Computed values

## orthorhombic Mg6SiGe2(100) surface (Immm), 4.5 Å thick film
GGA-PBE results
⟨dNN⟩: 2.701 Å
film thickness measured between the outermost atomic centers: 2.307 Å
shortest interatomic distance: 2.687 Å